formula & space group & case & method & result \\
\hline
Pb3S4Sn & Cmmm, #65 & pressure: 6 GPa & DFT-r2SCAN & maximum distance from S to its first-shell neighbors 2.922 angstrom; volume change -8.481 % \\
ordered PbS0.25Se0.25Te0.5 & Imma, #74 & - & DFT-r2SCAN & maximum distance from S to its first-shell neighbors 3.049 angstrom \\
C6Cl2N2S4 & P21/c, #14 & pressure: 8 GPa & r2SCAN+D3(BJ) & maximum distance from S to its first-shell neighbors 1.714 angstrom; volume change -21.39 % \\
BiTeS & C2/m & +2% biaxial strain in the (001) plane & DFT-PBEsol & maximum distance from S to its first-shell neighbors 3.126 angstrom \\
S (sulfur) & P21/c, #14 & pressure: 6 GPa & HSE06+D3 & maximum distance from S to its first-shell neighbors 2.050 angstrom; volume change -28.69 % \\
Mo3S2Se2Te2 & Cm, #8 & pressure: 4.5 GPa & r2SCAN+rVV10 & maximum distance from S to its first-shell neighbors 2.413 angstrom; volume change -7.811 % \\
C5H4N2O3S2 & P-1, #2 & - & r2SCAN+D3(BJ) & maximum distance from S to its first-shell neighbors 1.759 angstrom \\
ordered Sn0.5Ge0.5Se0.125S0.125Te0.75 & P-1, #2 & biaxially strained by -1.2% in the (001) plane & DFT-r2SCAN & maximum distance from S to its first-shell neighbors 3.157 angstrom; strain perpendicular to the (001) plane 0.675 % \\